* CsHgBr3 (space group Pm-3m), r2SCAN structure: r2SCAN + SOC + Boltzmann transport with a constant relaxation time (remark: the same calculation in r2SCAN missed its lab check on Hall coefficients for a constant mean free path; without dispersion, so weakly bound layers or chains may lie too far apart; the mean Hall coefficient's sign depends on the scattering that is assumed) weak-field ordinary Hall coefficient at 295 K -133 ×10⁻¹⁰ m³/C
* CaAu2Si2 (space group I4/mmm), r2SCAN structure: r2SCAN + SOC + Boltzmann transport with a constant mean free path (remark: the same calculation in r2SCAN missed its lab check) low-field ordinary Hall constant at 295 K for a field applied along the a direction (positive if hole-like) -0.336 ×10⁻¹⁰ m³/C, initial slope dρ_H/dB of the ordinary Hall resistivity at 295 K for B ∥ c (negative if electron-like) -0.626 ×10⁻¹⁰ m³/C, ordinary ⟨R_H⟩ (295 K, B → 0, orientation average) -0.432 ×10⁻¹⁰ m³/C
* GaAu2 (space group Cmc21), r²SCAN meta-GGA geometry, axes labelled b, c, a from longest to shortest: r2SCAN + SOC + Boltzmann transport with a constant relaxation time (remark: the same calculation in r2SCAN missed its lab check on Hall coefficients for a constant mean free path) low-field ordinary Hall constant at 295 K for a field applied along the a direction (positive if hole-like) -4.64 ×10⁻¹⁰ m³/C, ordinary low-field Hall coefficient R_H for B ∥ b at 295 K (negative for electrons) 0.559 ×10⁻¹⁰ m³/C, initial slope dρ_H/dB of the ordinary Hall resistivity at 295 K for B ∥ c (negative if electron-like) 4.07 ×10⁻¹⁰ m³/C, ordinary ⟨R_H⟩ (295 K, B → 0, orientation average) -0.003 ×10⁻¹⁰ m³/C
* AuGa (space group Pnma), r2SCAN structure, axes b < a < c: HSE06 + Boltzmann transport with a constant relaxation time (remark: the same calculation in r2SCAN missed its lab check on Hall coefficients for a constant mean free path; so anisotropic that a polycrystal's value can lie far from the mean) low-field ordinary Hall constant at 295 K for a field applied along the a direction (positive if hole-like) -0.032 ×10⁻¹⁰ m³/C, ordinary low-field Hall coefficient R_H for B ∥ b at 295 K (negative for electrons) -1.11 ×10⁻¹⁰ m³/C, initial slope dρ_H/dB of the ordinary Hall resistivity at 295 K for B ∥ c (negative if electron-like) -0.258 ×10⁻¹⁰ m³/C, ordinary ⟨R_H⟩ (295 K, B → 0, orientation average) -0.466 ×10⁻¹⁰ m³/C
* PdLiH (space group P4/mmm), r²SCAN geometry: PBEsol + Boltzmann transport with a constant mean free path (remark: the same calculation in r2SCAN missed its lab check; a component's sign depends on the scattering that is assumed) low-field ordinary Hall constant at 295 K for a field applied along the a direction (positive if hole-like) -3.05 ×10⁻¹⁰ m³/C, initial slope dρ_H/dB of the ordinary Hall resistivity at 295 K for B ∥ c (negative if electron-like) 3.34 ×10⁻¹⁰ m³/C, ordinary ⟨R_H⟩ (295 K, B → 0, orientation average) -0.924 ×10⁻¹⁰ m³/C
* Cu4Na3S4 (space group Pbam), r2SCAN-relaxed structure, c < a < b: PBEsol + Boltzmann transport with a constant relaxation time (remark: the same calculation in r2SCAN missed its lab check on Hall coefficients for a constant mean free path; the mean Hall coefficient's sign depends on the scattering that is assumed; so anisotropic that a polycrystal's value can lie far from the mean; numerically unsure, as it hardly conducts in one direction) low-field ordinary Hall constant at 295 K for a field applied along the a direction (positive if hole-like) -3.74 ×10⁻¹⁰ m³/C, ordinary low-field Hall coefficient R_H for B ∥ b at 295 K (negative for electrons) -9.91 ×10⁻¹⁰ m³/C, initial slope dρ_H/dB of the ordinary Hall resistivity at 295 K for B ∥ c (negative if electron-like) 9.99 ×10⁻¹⁰ m³/C, ordinary ⟨R_H⟩ (295 K, B → 0, orientation average) -1.22 ×10⁻¹⁰ m³/C
* CuNi2Ti (space group Pmmn), r²SCAN meta-GGA geometry, axes labelled b, c, a from longest to shortest: LAK + Boltzmann transport with a constant mean free path (remark: the same calculation in r2SCAN missed its lab check; so anisotropic that a polycrystal's value can lie far from the mean) low-field ordinary Hall constant at 295 K for a field applied along the a direction (positive if hole-like) 2.19 ×10⁻¹⁰ m³/C, ordinary low-field Hall coefficient R_H for B ∥ b at 295 K (negative for electrons) -0.556 ×10⁻¹⁰ m³/C, initial slope dρ_H/dB of the ordinary Hall resistivity at 295 K for B ∥ c (negative if electron-like) 0.783 ×10⁻¹⁰ m³/C, ordinary ⟨R_H⟩ (295 K, B → 0, orientation average) 0.805 ×10⁻¹⁰ m³/C
* δ′-LiAl3, r²SCAN geometry: PBEsol + Boltzmann transport with a constant mean free path (remark: the same calculation in r2SCAN missed its lab check; the mean Hall coefficient's sign depends on the scattering that is assumed) weak-field ordinary Hall coefficient at 295 K -0.078 ×10⁻¹⁰ m³/C